First-principles data

cubic MgNi₂Ga [Fm3̄m, No. 225] by r²SCAN -> elastic constant (C11) 156 GPa, elastic constant (C12) 129 GPa, elastic constant (C44) 97.0 GPa
monoclinic Fr₅Br₂Cl₃ [C2/m, No. 12] by r2SCAN+rVV10 -> mean Bader basin volume (Fr) 45.0 Å³, mean Bader basin volume (Br) 48.2 Å³, mean Bader basin volume (Cl) 39.1 Å³
tetragonal Y₄Ga₂O [I4/mmm, No. 139] by r²SCAN -> states at the Fermi level 0.25 per eV per atom
monoclinic Sr₃Pd₂Si₄ [C2/m, No. 12] by r²SCAN -> absorption of a small sphere in water (400 to 700 nm) 20 μm²/μm³, absorption of a small sphere in water (700 to 1350 nm) 6.3 μm²/μm³